{"formula": "FeCoRuGe", "sg": "P3m1", "case": "P3m1-ordered, unlike-pair fraction 33%", "xc": "HSE06", "remark": "doubtful: it includes the strain energy of another functional's geometry", "formation enthalpy [eV per atom]": -0.40}
{"formula": "Ag6Cu", "sg": "R-3", "xc": "LDA", "remark": "doubtful: it includes the strain energy of another functional's geometry", "formation enthalpy [eV per atom]": 0.08}